[PBEsol] Ni2RhZn3 (P4/mmm) (remark: without LO-TO splitting): highest zone-center phonon = 246 cm-1
[PET-OMat-S (machine-learned potential)] IPRb4 (R-3m): elastic constant C44 = 5.10 GPa, Poisson's ratio (Hill average) = 0.276, longitudinal speed of sound in a polycrystal = 2.334 km/s, transverse speed of sound in a polycrystal = 1.298 km/s, elastic Debye temperature = 115.1 K
[HSE06] Ni2InAuSn2 (P-4m2): elastic constant C33 = 164.8 GPa, elastic constant C44 = 22.67 GPa, Poisson's ratio (Hill average) = 0.366, longitudinal speed of sound in a polycrystal = 3.877 km/s, transverse speed of sound in a polycrystal = 1.784 km/s, elastic Debye temperature = 225.2 K
[HSE06] Ni2ScZr (P4/mmm): bulk modulus = 118 GPa